| Crystal | Symmetry | Case | Functional | Remark | Result |
|---|---|---|---|---|---|
| α-PtTi(100) surface | - | 13.7-Å-thick slab | DFT (LDA) | - | average DOS within approximately ±0.2 eV of the Fermi level 1.019 states/eV per atom |
| TaNb3 | Fm-3m | (110) surface, 7.0 Å film | DFT-PBEsol | - | average DOS within approximately ±0.2 eV of the Fermi level 1.403 states/eV per atom |
| PtCoO2 | R-3m | (11-20) surface, 7.0 Å film | DFT-PBE | - | average DOS within approximately ±0.2 eV of the Fermi level 0.530 states/eV per atom |
| HfZrN2 | P-6m2 | (11-20) surface, 7.9 Å film | optB88-vdW | - | average DOS within approximately ±0.2 eV of the Fermi level 0.485 states/eV per atom |
| MgHf2N3I | P4/mmm | (110) surface, 11.2 Å film | DFT-PBE | - | average DOS within approximately ±0.2 eV of the Fermi level 0.291 states/eV per atom |
| AuGa(010) surface | Pnma | 5.6-Å-thick slab | RPBE | doubtful | average DOS within approximately ±0.2 eV of the Fermi level 0.317 states/eV per atom |
| ZrOs2 | P63/mmc | (10-10) surface, 9.0 Å film | DFT-PBEsol | - | average DOS within approximately ±0.2 eV of the Fermi level 1.153 states/eV per atom |
| AuIn4Pt | R-3m | - | DFT (r2SCAN) | - | average DOS within approximately ±0.2 eV of the Fermi level 0.350 states/eV per atom |
| CoNiPt | - | (001) thin film, film thickness ca. 13 Å, {0001} surface in the underlying hexagonal setting, Al substitution at the outermost Pt positions | WC | - | average DOS within approximately ±0.2 eV of the Fermi level 1.155 states/eV per atom; spin polarization near the Fermi level -53.42 %; largest on-site spin moment 1.754 μB |
| Au | - | (110) thin film, ~9 Å thick, outermost Au replaced by Ag | DFT (LDA) | - | average DOS within approximately ±0.2 eV of the Fermi level 0.326 states/eV per atom |
| Ta(110) surface | Im-3m | 13.9-Å-thick slab | DFT (LDA) | - | average DOS within approximately ±0.2 eV of the Fermi level 1.274 states/eV per atom |
| TiAsTe | Immm | - | DFT-PBEsol | doubtful | average DOS within approximately ±0.2 eV of the Fermi level 0.145 states/eV per atom |
| O2Ru(001) surface | P42/mnm | 6.2-Å-thick slab | vdW-DF-C09 | - | average DOS within approximately ±0.2 eV of the Fermi level 0.574 states/eV per atom |
| TaMoCo2 | Pmmm | (110) surface, 6.5 Å film | DFT-PBE | - | average DOS within approximately ±0.2 eV of the Fermi level 1.276 states/eV per atom |
| η-AuSn4(001) surface | Ccce | 6.5-Å-thick slab | DFT (r2SCAN) | doubtful | average DOS within approximately ±0.2 eV of the Fermi level 0.542 states/eV per atom |
| B2CoFe(010) surface | Pmc21 | 3.9-Å-thick slab | DFT-PBEsol | - | average DOS within approximately ±0.2 eV of the Fermi level 0.924 states/eV per atom; spin polarization near the Fermi level -79.42 %; largest on-site spin moment 2.257 μB |
| MoN2Zr(11-20) surface | P-6m2 | 4.4-Å-thick slab | DFT-PBEsol | - | average DOS within approximately ±0.2 eV of the Fermi level 0.768 states/eV per atom |
| zincblende BiGa | F-43m | - | WC | - | average DOS within approximately ±0.2 eV of the Fermi level 0.104 states/eV per atom |
| PbSe2Ta(11-20) surface | P-6m2 | 5.1-Å-thick slab | DFT-PBEsol | - | average DOS within approximately ±0.2 eV of the Fermi level 0.570 states/eV per atom |
| hexagonal close-packed Ru(0001) surface | - | 12.9-Å-thick slab | DFT-PBE | - | average DOS within approximately ±0.2 eV of the Fermi level 1.038 states/eV per atom |
| BiGaZr2(010) surface | Amm2 | 7.8-Å-thick slab | DFT-PBE | - | average DOS within approximately ±0.2 eV of the Fermi level 1.052 states/eV per atom |
| B27 SiTi(100) surface | - | 6.5-Å-thick slab | PW91 | doubtful | average DOS within approximately ±0.2 eV of the Fermi level 0.530 states/eV per atom |
| MoN3Nb2(100) surface | Cmcm | 8.8-Å-thick slab | r2SCAN+D3(BJ)-ATM | - | average DOS within approximately ±0.2 eV of the Fermi level 0.600 states/eV per atom |
| CrPTi(10-10) surface | P-62m | 5.5-Å-thick slab | DFT (LDA) | doubtful | average DOS within approximately ±0.2 eV of the Fermi level 0.956 states/eV per atom |